Computed values

When InAlO3 in R3c is calculated with PBEsol, the lowest optical phonon at the zone centre (negative if imaginary) is 144.9 cm⁻¹ and the mean electronic relative permittivity is 4.213.
We ran PBE on MnCuO2 in P4/mmm (at 4.5 GPa) and found that its change in volume is -4.545 %.